Simulation summary

| formula | symmetry | functional | result |
|---|---|---|---|
| Cu2AuF6 | C2/c, no. 15 | r2SCAN+U | maximum sphere-projected spin moment 0.75 Bohr magnetons; energy of the most stable non-altermagnetic spin configuration with respect to the most stable altermagnetic one -26 meV per magnetic atom |
| Fe2ZnC | R-3m, no. 166 | DFT (r2SCAN) | maximum sphere-projected spin moment 1.67 Bohr magnetons |
| RbCuMnS2 | I-4m2 | DFT (r2SCAN) | maximum sphere-projected spin moment 3.97 Bohr magnetons |
| Gd(OH)2Br | P21/m, no. 11 | r2SCAN+rVV10 | maximum sphere-projected spin moment 6.89 Bohr magnetons |